Simulation summary

With optB86b-vdW on r2SCAN geometries, we obtain for Rh on Si's site in TaSi2 (space group P6222) (remark: not checked against measurements) a solution energy (against bulk Rh and bulk Si) of 0.62 eV.
With r²SCAN, we obtain for Se_As at the Ga core of the 30° Shockley partial dislocation in gallium arsenide (space group F-43m, #216) (Burgers vector 1/6⟨112⟩, line along ⟨110⟩, glide plane (111), core structure: glide set, with its core atoms paired along the line, one defect per 16.0 Å of line) a distance from Se to its nearest atom (in the bulk, charge +1) of 2.56 Å and a Löwdin charge of Se (in the bulk, charge +1) of 0.00 e.
Calculations on a C atom (in C9H15Pt; bonded to 2 H and C, and to Pt of the surface) of the adsorbed product of the step Pt(MeCp)Me3 → C9H15Pt* + H* (Pt(MeCp)Me3 dissociates at a C-H bond of the ring's methyl) on bare Pt(111) (coverage 0.94 per nm²) with r2SCAN+rVV10 (remark: the program warned about the relaxation's electronic state; the product may have lower forms) yield a bond length C-H of 1.09 Å, a bond length C-C of 1.45 Å, a bond length C-Pt (to the surface) of 2.09 Å and a height above the adsorbate-free surface's top heavy atom of 2.2 Å.
Calculations on the (B_C + Mg_Si) complex in 4H-silicon carbide (4H polytype, charge -2, spin 1/2, on the quasi-cubic site of C and the quasi-cubic site of Si, about C3v symmetry, nucleus: C with 4 Si at 1.86 to 1.92 Å, 2.95 Å from the atom with the most spin, mean of 3 alike) with HSE06 yield a principal ¹³C hyperfine value (smallest in size) of 24.6 MHz, a principal ¹³C hyperfine value (middle in size) of 25.1 MHz, a principal ¹³C hyperfine value (largest in size) of 36.4 MHz and a core-polarization part of the isotropic ¹³C hyperfine coupling of -3.53 MHz.
With HSE06-D3(BJ)//r2SCAN+rVV10, we obtain for the ligand transfer F* + SnCl4 → Cl* + SnFCl3, which hands Cl to a top Zr atom (originally bonded to 5 F and 3 O) on fluorinated monoclinic ZrO2(-111), with 18.0 F per nm² (1.33 nm² cell) (remark: r2SCAN+rVV10 missed its lab check on barriers; a higher saddle may lie on the way; a more strongly bound state lies off this path; the ligand ends on another atom; the saddle may be that of another motion; the starting site has a lower form; the surface is metastable, as it has a lower form) an overall barrier (largest rise from any state to a later one, desorption included) of 1.26 eV.
Calculations on zinc blende GaN with Be on 8.33% of the cation sites and Ge on 8.33% of the cation sites (stress-free, one quasi-random Ga40Be4Ge4N48 cell) with r2SCAN+rVV10 yield a mean Bader charge of Ga of 1.65 e, a mean Bader charge of Ge of 2.05 e, a mean Bader charge of Be of 1.73 e and a mean Bader charge of N of -1.69 e.
With r2SCAN+rVV10//rev-vdW-DF2, we obtain for SiH3CH3(ads) → SiH2CH3(ads) + H(ads) on NiSi2(111) (Si termination, Cl precoverage 9.5 nm⁻²) (lateral cell area: 1.15 nm²) (remark: not checked against measurements; the surface itself rearranges; the layer rearranges into a higher form than its reference, and a lower one may exist) a reaction energy (each species adsorbed separately) of 0.60 eV.
With HISS + transition-state theory with r2SCAN prefactors, we obtain for vacant O site in amorphous Ga–Zn oxide (Ga:Zn = 5:1) (174-atom cell, configuration 1) (remark: a learned potential made the glass; not checked against measurements; corrected for the glass's own relaxation; a lower path may be missing) a log10 of the defect's diffusivity in cm²/s (at 100 °C, Fermi level at the conduction band minimum, with trapping at charge 0) of -42.6, a log10 of the defect's diffusivity in cm²/s (at 200 °C, Fermi level at the conduction band minimum, with trapping at charge 0) of -33.9, a log10 of the defect's diffusivity in cm²/s (at 300 °C, Fermi level at the conduction band minimum, with trapping at charge 0) of -28.3 and a log10 of the defect's diffusivity in cm²/s (at 400 °C, Fermi level at the conduction band minimum, with trapping at charge 0) of -24.3.